We ran SOGGA on LaYV2O8 (I-4) and found that its ΔEf is -3.02 eV/atom.
Experimentally, Cu2GeS3 (Cc) has a formation enthalpy of -213.7 kJ/mol, or -0.3691 eV/atom (298 K, EMF). When copper germanium sulfide (Cu2GeS3) (Cmc21) is calculated with PBEsol, the ΔEf is -0.37 eV/atom.
We ran r²SCAN on Pb4GeSn3 (P-43m) and found that its ΔEf is 0.16 eV/atom.
We ran HSE06 on SrCu2In5 (C2/m) and found that its ΔEf is -0.24 eV/atom.